Simulation summary

trigonal Na2Sc24Sb6N21 in P-31m (face: (2 -1 7)) was studied in r2SCAN meta-GGA, where its area-weighted mean surface energy from the Wulff construction equals 0.73 J m⁻², its largest {hkl} Wulff area fraction equals 51 %, its ECS flatness equals 2.63, its Wulff shape elongation equals 1, its ECS sphericity equals 0.73 and its E_form (5 nm NP) equals -1.732 eV atom⁻¹.
ilmenite sodium metaniobate was studied in r2SCAN meta-GGA, where its area-weighted mean surface energy from the Wulff construction equals 0.64 J m⁻², its largest {hkl} Wulff area fraction equals 35 %, its ECS flatness equals 1.73, its Wulff shape elongation equals 1, its ECS sphericity equals 0.88 and its E_form (5 nm NP) equals -2.671 eV atom⁻¹.
rhombohedral magnesium tantalum fluoride (MgTa2F12) in R-3 was studied in r2SCAN meta-GGA (remark: with most of the surface rearranged), where its area-weighted mean surface energy from the Wulff construction equals 0.24 J m⁻², its largest {hkl} Wulff area fraction equals 46 %, its ECS flatness equals 1.04, its Wulff shape elongation equals 1, its ECS sphericity equals 0.92 and its E_form (5 nm NP) equals -3.555 eV atom⁻¹.
monoclinic ordered Zn7In0.5Ga1.5O10 in P2/m was studied in GGA-PBEsol, where its area-weighted mean surface energy from the Wulff construction equals 0.53 J m⁻², its largest {hkl} Wulff area fraction equals 64 %, its ECS flatness equals 3.25, its Wulff shape elongation equals 1.02, its ECS sphericity equals 0.69 and its E_form (5 nm NP) equals -1.504 eV atom⁻¹.
Within r2SCAN meta-GGA, tetragonal RbNa2Th6Mg8P8N6H in I4/mmm is found to have an area-weighted mean surface energy from the Wulff construction of 0.47 J m⁻², a largest {hkl} Wulff area fraction of 71 %, an ECS flatness of 5.12, a Wulff shape elongation of 1, an ECS sphericity of 0.60 and an E_form (5 nm NP) of -1.155 eV atom⁻¹.
Within r²SCAN+rVV10, tetragonal thallium tin telluride (Tl2SnTe5) in I4/mcm is found to have an area-weighted mean surface energy from the Wulff construction of 0.35 J m⁻², a largest {hkl} Wulff area fraction of 29 %, an ECS flatness of 1, a Wulff shape elongation of 1.64, an ECS sphericity of 0.93 and an E_form (5 nm NP) of -0.143 eV atom⁻¹.
Within r²SCAN+rVV10, hexagonal cupric selenide in P6_3mc (remark: with most of the surface rearranged) is found to have an area-weighted mean surface energy from the Wulff construction of 0.54 J m⁻², a largest {hkl} Wulff area fraction of 47 %, an ECS flatness of 1.16, a Wulff shape elongation of 1, an ECS sphericity of 0.96 and an E_form (5 nm NP) of -0.074 eV atom⁻¹.
Within r²SCAN+rVV10, cubic magnesium monosulfide in F-43m is found to have an area-weighted mean surface energy from the Wulff construction of 0.77 J m⁻², a largest {hkl} Wulff area fraction of 100 %, an ECS flatness of 1, a Wulff shape elongation of 1, an ECS sphericity of 0.91 and an E_form (5 nm NP) of -1.497 eV atom⁻¹.
tetragonal titanium tin oxide (TiSnO3) in P4_2/n was studied in r²SCAN+U, where its area-weighted mean surface energy from the Wulff construction equals 0.34 J m⁻², its largest {hkl} Wulff area fraction equals 75 %, its ECS flatness equals 1, its Wulff shape elongation equals 2.62, its ECS sphericity equals 0.78 and its E_form (5 nm NP) equals -2.473 eV atom⁻¹.
tetragonal Na2Ho3Ir4Sn4Si6 in P4/mbm (face: (0 0 1)) was studied in GGA-PBEsol (remark: with most of the surface rearranged), where its area-weighted mean surface energy from the Wulff construction equals 1.08 J m⁻², its largest {hkl} Wulff area fraction equals 29 %, its ECS flatness equals 1.03, its Wulff shape elongation equals 1, its ECS sphericity equals 0.96 and its E_form (5 nm NP) equals -0.354 eV atom⁻¹.
LaSiO2N in C2/c was studied in r2SCAN meta-GGA, where its area-weighted mean surface energy from the Wulff construction equals 1.17 J m⁻², its largest {hkl} Wulff area fraction equals 27 %, its ECS flatness equals 1.04, its Wulff shape elongation equals 1.23, its ECS sphericity equals 0.92 and its E_form (5 nm NP) equals -2.736 eV atom⁻¹.
Within r2SCAN meta-GGA, KMn2N2 in I4/mmm is found to have an area-weighted mean surface energy from the Wulff construction of 0.51 J m⁻², an ECS flatness of 1.94, a Wulff shape elongation of 1 and an E_form (5 nm NP) of -0.368 eV atom⁻¹.
Within r²SCAN+rVV10, tetragonal cadmium indium telluride in P-42m is found to have an area-weighted mean surface energy from the Wulff construction of 0.49 J m⁻², a largest {hkl} Wulff area fraction of 32 %, an ECS flatness of 1.19, a Wulff shape elongation of 1, an ECS sphericity of 0.94 and an E_form (5 nm NP) of -0.333 eV atom⁻¹.
Within r2SCAN meta-GGA, cubic titanium tantalum carbide (Ti3TaC4) in Pm-3m is found to have an area-weighted mean surface energy from the Wulff construction of 1.75 J m⁻², an ECS flatness of 1, a Wulff shape elongation of 1 and an E_form (5 nm NP) of -0.795 eV atom⁻¹.
Within r²SCAN+rVV10, tellurantimony (antimony tritelluride) is found to have an area-weighted mean surface energy from the Wulff construction of 0.28 J m⁻², a largest {hkl} Wulff area fraction of 40 %, an ECS flatness of 2.09, a Wulff shape elongation of 1, an ECS sphericity of 0.87 and an E_form (5 nm NP) of -0.054 eV atom⁻¹.
Within r2SCAN meta-GGA, rhombohedral yttrium sesquisulfide in R-3c is found to have an area-weighted mean surface energy from the Wulff construction of 0.59 J m⁻², a largest {hkl} Wulff area fraction of 63 %, an ECS flatness of 1.56, a Wulff shape elongation of 1, an ECS sphericity of 0.84 and an E_form (5 nm NP) of -2.255 eV atom⁻¹.